Computed values

We ran DFT-HSE06 on KMg$_4$BiP$_2$ in #166 and found that its theoretical least direct gap is 1.65 eV.

When LiLaSbAs in #129 is calculated with DFT-PBE, the magnetic moment is 0.00 μB per atom.

We ran DFT-r2SCAN on Th$_3$Ni$_3$Sb$_4$ in #220 and found that its density is 10.15 g/cm³, its energy above competing phases is -184 meV/atom and its cohesive energy is 5.20 eV/atom.

We ran DFT-r2SCAN on KLaRe$_2$O$_6$ in #51 and found that its formation energy is -2.21 eV per atom.

When Ba$_9$Hf$_7$O$_{21}$(OH)$_4$ in #1 is calculated with DFT-HSE06, the theoretical least direct gap is 5.24 eV, the density is 7.58 g/cm³ and the energy above competing phases is 16 meV/atom.

When Co$_6$Rh in #148 is calculated with DFT-r2SCAN, the magnetic moment is 1.76 μB per atom.

We ran DFT-r2SCAN on BaLaFe$_8$ in #164 and found that its density is 6.26 g/cm³, its energy above competing phases is 67 meV/atom, its cohesive energy is 4.26 eV/atom and its states at Fermi level is 0.79 per eV per atom.

We ran DFT-r2SCAN on NaYNi4B4 in C2 and found that its formation energy is -0.35 eV per atom.

We ran DFT-PBE on ScCo3B2 in P6/mmm and found that its density is 6.57 g/cm³, its energy above competing phases is -34 meV/atom, its cohesive energy is 5.83 eV/atom and its states at Fermi level is 0.49 per eV per atom.

We ran DFT-PBE on ThAsTe in #139 and found that its volume is 27.4 Å³ per atom.

When PH$_3$BrCl$_3$ in #1 (spin polarization neglected) is calculated with r2SCAN+D4, the density is 2.32 g/cm³.

We ran DFT-r2SCAN on Mn$_2$SbAs in #187 and found that its volume is 19.6 Å³ per atom.

We ran DFT-r2SCAN on Co$_3$RhS$_8$ in #148 and found that its volume is 14.6 Å³ per atom.

We ran DFT-r2SCAN on Mn$_8$Co$_5$Pd$_3$ in #221 (remark: the magnetic order is undecided) and found that its magnetic moment is 2.27 μB per atom.

We ran DFT-r2SCAN on U2CoOs in P213 and found that its formation energy is -0.12 eV per atom.

We ran DFT-r2SCAN on YAcPdSe2S in Cmcm and found that its electronic permittivity by r2SCAN is 9.29.

We ran DFT-PBE on Zr$_6$FeGa$_2$ in #189 and found that its formation energy is -0.38 eV per atom.

When λ-manganese dioxide (metal: Li, role: cathode, start: crystal) is calculated with r2SCAN+U (remark: the crystal is unstable), the mean voltage with Li down to 1.5 V is 3.36 V.

When Sc3Co in C2/m is calculated with DFT-PBEsol, the theoretical band gap is 0.00 eV.

When Li8MgGe in Pmm2 is calculated with DFT-PBE, the density is 1.37 g/cm³, the energy above competing phases is 34 meV/atom, the cohesive energy is 1.95 eV/atom and the states at Fermi level is 0.30 per eV per atom.

We ran DFT-PBE on TaRe$_2$B$_6$ in #63 and found that its density is 11.97 g/cm³, its energy above competing phases is 91 meV/atom, its cohesive energy is 7.23 eV/atom and its states at Fermi level is 0.26 per eV per atom.

When Rh2Pt5B in P3m1 is calculated with DFT-r2SCAN, the formation energy is -0.12 eV per atom.

We ran DFT-r2SCAN on CoNi3Zn2P2 in Pm and found that its shear modulus is 61 GPa and its Young's modulus is 161 GPa.

When RbMgVO$_4$ in #146 is calculated with DFT-r2SCAN, the theoretical band gap is 4.30 eV.